DFT results

crystal	space group	case	functional	remark	result
reduced-density amorphous InGaZnO4 (ρ = 4.75 g cm⁻³)	-	Zn atom (bonded to 3 O; to 4 O without the defect; 2.49 Å from the defect) at an O vacancy holding one H (charge +1; as H on metal; the missing O was bonded to 2 In and 1 Zn; nearest metals In at 2.1 Å, Zn at 2.5 Å, In at 2.6 Å, Zn at 2.9 Å and Zn at 3.7 Å)	r2SCAN meta-GGA	such values missed their lab check; a learned potential made the glass	⁶⁷Zn quadrupolar coupling constant C_Q 57.8 MHz; quadrupolar asymmetry parameter η_Q 0.32
α-quartz silica	P3221, #154	point defect Cr_Si, charge -2, spin 2, about C2 symmetry, nucleus: Cr with 4 O at 1.97 to 1.98 Å, part of the defect and with the most spin	PBEsol on HSE06 geometries	not checked against measurements	⁵³Cr quadrupolar coupling constant C_Q 5.88 MHz